| crystal | symmetry | functional | G-modulus [GPa] | Young modulus [GPa] |
|---|---|---|---|---|
| TiW$_4$ | No. 139 | r²SCAN | 114 | 299 |
| AlMn$_3$ | No. 225 | r²SCAN | 43 | 112 |
| Ag2ZnSiSe4 | I222 | r2SCAN+rVV10 | 18 | 46 |
| Ba$_2$GeO$_6$Ti | No. 221 | r2SCAN+rVV10 | 124 | 304 |
| YZrAsS | R3m | GGA-PBEsol | 71 | 175 |
| BaO$_6$Pa$_2$ | No. 12 | r²SCAN | 62 | 163 |
| Br$_4$Li$_2$Sr | No. 91 | r²SCAN | 8 | 20 |
| Sb$_3$Zr | No. 26 | r2SCAN+D4 | 26 | 69 |
| InNi$_3$Se$_2$Sn | No. 166 | r²SCAN | 38 | 98 |
| NiSbZn | No. 129 | r²SCAN | 49 | 128 |
| Mg$_{11}$O$_{21}$V$_{10}$ | No. 164 | r²SCAN | 123 | 301 |
| KIr2Ge2 | I4/mmm | r²SCAN | 44 | 104 |
| BaNiP | No. 64 | r²SCAN | 32 | 84 |
| rock-salt CaS | Fm-3m | r²SCAN | 43 | 105 |
| LiIn2AsTeSe | P-4m2 | r2SCAN+rVV10 | 17 | 45 |
| N$_{13}$Ta$_8$ | No. 38 | r²SCAN | 78 | 211 |
| Si5O4N4 | Pmc21 | r²SCAN | 90 | 226 |
| As$_4$Ni$_3$RhSe$_4$ | No. 1 | r²SCAN | 63 | 157 |
| F$_2$V | No. 164 | r2SCAN+U+rVV10 | 27 | 68 |
| MoIn16Al15Sb31Te | Cm | r2SCAN+rVV10 | 24 | 63 |
| As$_4$Cs$_2$Sc$_5$Te$_6$Th$_3$ | No. 166 | r²SCAN | 29 | 75 |
| 1T-Sc2CCl2 | P-3m1 | r²SCAN | 22 | 55 |
| CuO$_{16}$S$_2$Sb$_6$ | No. 2 | r2SCAN+U+rVV10 | 22 | 56 |
| Cu$_5$Ni$_2$Sb$_4$Sn$_4$ | No. 164 | r²SCAN | 31 | 81 |